Calculated properties

Calculations on the band of the skeletal bend at CH bonded to two C and Hf (the lower in wavenumber of 2 such; 2 modes per cell) at the reacting site after the step O-Hf(C5H5)(NMe2)(OH)* + H2O → O-Hf(C5H5)(OH)2* + HNMe2 (earlier: HfCp(NMe2)3 binds at O-H and loses NMe2 as HNMe2, then H2O replaces the grafted group's NMe2 with OH, releasing HNMe2) on (101)-oriented alpha-cristobalite SiO2 with 4.9 Q3 Si-OH surface sites per nm² (1.6 nm² cell) with GGA-PBEsol (remark: such values missed their lab check in r2SCAN+rVV10; the product may have lower forms) yield a harmonic wavenumber (intensity-weighted mean) of 613 cm-1.
Calculations on the band of the symmetric N-H stretch of hydrogen-bonded NH2 bonded to Si (one mode per cell) at the reacting site before the step N-H* + Hf(NMe2)4 → N-Hf(NMe2)3* + HNMe2 on amorphous Si3N4 at surface coverages of 4.3 nm⁻² for NH2 and 4.3 nm⁻² for NH (1.2 nm² cell) with r²SCAN+rVV10 (remark: such values missed their lab check in r2SCAN+rVV10; one small patch, and a learned potential made the glass) yield a harmonic wavenumber of 3518 cm-1 and a harmonic wavenumber with D in place of H of 2543 cm-1.